{"formula": "magnesium sulphide", "sg": "P3m1", "xc": "r2SCAN", "magnetic moment per atom [μ_B/atom]": 0.00}
{"formula": "Au1 Br3 Lu2 O2", "sg": "P21/m", "xc": "r2SCAN", "magnetic moment per atom [μ_B/atom]": 0.00}
{"formula": "Ir2SiB", "sg": "Pnma", "xc": "r2SCAN", "magnetic moment per atom [μ_B/atom]": 0.00}
{"formula": "Ba1 Cs2 Eu1 I6", "sg": "P31c", "xc": "PBE", "volume per atom [A^3/atom]": 59.2}
{"formula": "Rb1 S5 Sb1 Y2", "sg": "C2/m", "xc": "r²SCAN+rVV10", "ΔEf [eV per atom]": -1.70}
{"formula": "Cs2CuSbCl6", "sg": "Fm-3m", "xc": "HSEsol", "ΔEf [eV per atom]": -1.40}
{"formula": "C1 Mn2 Y1", "sg": "P4/nmm", "xc": "the learned potential PET-OMATPES, at its own relaxed structure and not DFT's", "MLIP-relaxed volume [A^3/atom]": 14.85, "formation energy from a machine learning potential at its own optimized geometries [eV per atom]": -0.089, "ML-potential decomposition energy (negative if stable, all structures relaxed with the same potential) [meV atom⁻¹]": 195}
{"formula": "ferrous orthosilicate", "sg": "Pnma", "xc": "r²SCAN+U", "magnetization [T]": 0.00, "FM stabilisation energy against the most favourable competing order [meV per magnetic atom]": -15}
{"formula": "Cl12 Cs4 Sb1 Ta1", "sg": "P4/mmm", "xc": "HSE06", "calculated band gap Eg [eV]": 1.05}
{"formula": "NaAuSb", "sg": "P63mc", "xc": "r2SCAN", "ΔEf [eV per atom]": -0.37}
{"formula": "P1 Sc1 Si1 Ti1", "sg": "Pmmn", "xc": "r2SCAN", "ρ [g/cm³]": 3.75, "energy above the convex hull of competing phases [meV atom⁻¹]": 55, "cohesion energy [eV per atom]": 5.38, "N(EF) [per eV per atom]": 0.58}
{"formula": "Ac1 Pd2", "sg": "I41/amd", "xc": "r2SCAN", "ΔEf [eV per atom]": -0.79}